Simulation summary

## La2Cu6Zn11 (space group R-3m)
r²SCAN results
formation energy: -0.23 eV per atom

## PN4H8I (space group P4/nbm)
r2SCAN+D4 results
formation energy: -0.46 eV per atom